| Compound | Space group | Functional | Result |
|---|---|---|---|
| CrAlSi | Cm | r2SCAN with spin–orbit coupling | magnetic anisotropy constant 0.014 MJ/m³; magnetic anisotropy energy 0.0034 meV per magnetic atom |
| Ra2AcRuO6 | C2/m | r2SCAN with spin–orbit coupling | magnetic anisotropy constant 0.014 MJ/m³; magnetic anisotropy energy 0.014 meV per magnetic atom |
| OsBr2Cl2 | Cmmm | r2SCAN with spin–orbit coupling | magnetic anisotropy constant 0.48 MJ/m³; magnetic anisotropy energy 0.38 meV per magnetic atom |
| Hf3VTe8 | R-3m | r2SCAN with spin–orbit coupling | magnetic anisotropy constant 0.23 MJ/m³; magnetic anisotropy energy 0.53 meV per magnetic atom |
| ordered Sr0.5Ca0.5Ni5 | Pmmm | r2SCAN with spin–orbit coupling | magnetic anisotropy constant 0.91 MJ/m³; magnetic anisotropy energy 0.094 meV per magnetic atom; magnetic anisotropy field 6.5 T; magnetic hardness parameter 3.03; bound on the energy product 25 kJ/m³ |
| SrFe4Al8 | I4/mmm | r2SCAN with spin–orbit coupling | magnetic anisotropy constant 0.063 MJ/m³; magnetic anisotropy energy 0.020 meV per magnetic atom; magnetic anisotropy field 0.33 T; magnetic hardness parameter 0.58; bound on the energy product 47 kJ/m³ |
| orthorhombic VIr | - | r2SCAN with spin–orbit coupling | magnetic anisotropy constant 0.35 MJ/m³; magnetic anisotropy energy 0.059 meV per magnetic atom |
| Suzuki-type Li6VCl8 | - | r2SCAN with spin–orbit coupling | magnetic anisotropy constant -0.0034 MJ/m³; magnetic anisotropy energy -0.0057 meV per magnetic atom |